Computed values

r2SCAN meta-GGA gives Ni$_{3}$PdGeSi$_{3}$ in Pm, #6 a density of states N(E) averaged over approximately E$_{F}$ ± 0.4 eV of 0.275 states/eV per atom.
DFT (PBE) predicts that Sb on the Si site in WSiC$_{2}$ in P6$_{3}$mc, #186 (1 out of 8) has a density of states N(E) averaged over approximately E$_{F}$ ± 0.4 eV of 0.383 states/eV per atom.
DFT (PBE) gives C11b MoSi$_{2}$ a density of states N(E) averaged over approximately E$_{F}$ ± 0.4 eV of 0.130 states/eV per atom.
r2SCAN meta-GGA gives SbNbS$_{4}$ in P$\bar{6}$m2, #187 a density of states N(E) averaged over approximately E$_{F}$ ± 0.4 eV of 0.513 states/eV per atom.
DFT (PBEsol) predicts that IrPt$_{7}$ in Cmmm, #65 has a density of states N(E) averaged over approximately E$_{F}$ ± 0.4 eV of 1.460 states/eV per atom.
DFT (PBE) predicts that neutral H at an interstitial site in ReMoO$_{6}$ in P4mm, #99 (32 atoms/cell) has a density of states N(E) averaged over approximately E$_{F}$ ± 0.4 eV of 0.196 states/eV per atom.
DFT-LDA gives Ga$_{2}$Al$_{2}$N$_{3}$P in Cm, #8 (remark: doubtful) a density of states N(E) averaged over approximately E$_{F}$ ± 0.4 eV of 0.034 states/eV per atom.
r2SCAN meta-GGA predicts that perovskite CaRuO$_{3}$ has a density of states N(E) averaged over approximately E$_{F}$ ± 0.4 eV of 0.323 states/eV per atom, a spin polarization near E$_{F}$ of -93.29 % and a maximum atom-resolved spin moment of 1.135 μ_B.
DFT (PBEsol) gives neutral N at an interstitial site in Ta$_{6}$O in C2/m, #12 (28 atoms/cell) a density of states N(E) averaged over approximately E$_{F}$ ± 0.4 eV of 0.522 states/eV per atom.
r2SCAN meta-GGA predicts that N substituting for O (next to 1 Ir and 2 Nb) in Ir2NbVO8 in Pmmm (1 in 16) has a density of states N(E) averaged over approximately E$_{F}$ ± 0.4 eV of 0.387 states/eV per atom, a spin polarization near E$_{F}$ of 23.69 %, a cell spin magnetic moment of 1.314 μ_B and a maximum atom-resolved spin moment of 0.870 μ_B.
r2SCAN meta-GGA predicts that Pt$_{3}$Te$_{3}$SeS$_{2}$ in R3, #146 has a density of states N(E) averaged over approximately E$_{F}$ ± 0.4 eV of 0.244 states/eV per atom.
r2SCAN meta-GGA gives a neutral vacancy on the N sublattice (4-fold site) in BiTaN$_{2}$S in P$\bar{6}$m2, #187 (30 atoms/cell) a density of states N(E) averaged over approximately E$_{F}$ ± 0.4 eV of 0.199 states/eV per atom.
DFT (PBEsol) predicts that pyrite-type IrO$_{2}$ has a density of states N(E) averaged over approximately E$_{F}$ ± 0.4 eV of 0.614 states/eV per atom.
r2SCAN meta-GGA gives RuSi$_{2}$ in Fm$\bar{3}$m, #225 a density of states N(E) averaged over approximately E$_{F}$ ± 0.4 eV of 0.592 states/eV per atom.
optB88-vdW gives Cl substituting for S in Hf2S in P63/mmc (1 in 8) (remark: doubtful) a density of states N(E) averaged over approximately E$_{F}$ ± 0.4 eV of 0.505 states/eV per atom.
r2SCAN meta-GGA gives a two-dimensional crystal of Ta$_{2}$Sn$_{2}$Se$_{7}$S a density of states N(E) averaged over approximately E$_{F}$ ± 0.4 eV of 0.324 states/eV per atom and a mixing energy relative to isostructural TaSnS$_{4}$ and TaSnSe$_{4}$ sheets of -3.022 meV atom⁻¹.
PBE+D3(BJ) gives As substituting for Se (site 5 of 7) in TiZr3SSe7 in P3m1 (1 in 21) a density of states N(E) averaged over approximately E$_{F}$ ± 0.4 eV of 0.276 states/eV per atom.
r2SCAN meta-GGA gives Cu on the Co site (next to 4 Co, 4 Fe and 4 Ni) in MnFeCo$_{3}$Ni$_{3}$ in P$\bar{4}$m2, #115 (doped with 16.7% copper) a density of states N(E) averaged over approximately E$_{F}$ ± 0.4 eV of 0.689 states/eV per atom, a spin polarization near E$_{F}$ of -51.76 %, a cell spin magnetic moment of 25.21 μ_B and a maximum atom-resolved spin moment of 3.472 μ_B.
DFT (PBEsol) predicts that HfTi$_{2}$Nb$_{3}$C$_{5}$N in Cm, #8 has a density of states N(E) averaged over approximately E$_{F}$ ± 0.4 eV of 0.295 states/eV per atom.
DFT-LDA predicts that a neutral Ge-on-Si antisite defect (next to 2 C) in Si$_{4}$C$_{3}$Ge in Pmm2, #25 (32 atoms/cell) has a density of states N(E) averaged over approximately E$_{F}$ ± 0.4 eV of 0.085 states/eV per atom.
DFT (PBEsol) predicts that a neutral Si vacancy in SrSi2 in R-3m (36-atom cell) has a density of states N(E) averaged over approximately E$_{F}$ ± 0.4 eV of 0.318 states/eV per atom.
PW91 gives Hf$_{2}$ZrTiN$_{4}$ in Pmmm, #47 a density of states N(E) averaged over approximately E$_{F}$ ± 0.4 eV of 0.337 states/eV per atom.
DFT (PBEsol) gives PtPd$_{3}$Ni$_{2}$Si$_{3}$ in Amm2, #38 a density of states N(E) averaged over approximately E$_{F}$ ± 0.4 eV of 0.231 states/eV per atom.
PW91 predicts that L10 CuPd (remark: doubtful) has a density of states N(E) averaged over approximately E$_{F}$ ± 0.4 eV of 0.625 states/eV per atom.
DFT-LDA predicts that a neutral O vacancy (site 3 of 3) in WTi3O8 in Cmmm (24-atom cell) (remark: doubtful) has a density of states N(E) averaged over approximately E$_{F}$ ± 0.4 eV of 0.424 states/eV per atom.
r2SCAN meta-GGA gives VNbO$_{4}$ in Cmmm, #65 a density of states N(E) averaged over approximately E$_{F}$ ± 0.4 eV of 0.407 states/eV per atom, a spin polarization near E$_{F}$ of 85.95 % and a maximum atom-resolved spin moment of 1.677 μ_B.
r2SCAN+SOC gives Sn$_{2}$Si$_{3}$C$_{2}$Ge$_{3}$ in Cm, #8 a density of states N(E) averaged over approximately E$_{F}$ ± 0.4 eV of 0.127 states/eV per atom.
r2SCAN meta-GGA predicts that O on the N site in VMoN$_{2}$ in P$\bar{3}$m1, #164 (1 out of 18) has a density of states N(E) averaged over approximately E$_{F}$ ± 0.4 eV of 0.466 states/eV per atom.
LAK gives Nb12Al2GaSn in Fm-3 a density of states N(E) averaged over approximately E$_{F}$ ± 0.4 eV of 1.139 states/eV per atom.
DFT (PBE) gives a neutral vacancy on the Si sublattice (next to 4 Co and 6 Si) in PdCo$_{3}$Si$_{8}$ in Cmmm, #65 (24 atoms/cell) a density of states N(E) averaged over approximately E$_{F}$ ± 0.4 eV of 0.377 states/eV per atom.
SCAN gives a neutral Hf vacancy (next to 6 N) in Hf4CN3 in R-3m (32-atom cell) a density of states N(E) averaged over approximately E$_{F}$ ± 0.4 eV of 0.223 states/eV per atom.
DFT-LDA predicts that the neutral Se self-interstitial in Sc$_{2}$ZrAs$_{2}$Se$_{2}$ in Pmmm, #47 (28 atoms/cell) has a density of states N(E) averaged over approximately E$_{F}$ ± 0.4 eV of 0.298 states/eV per atom.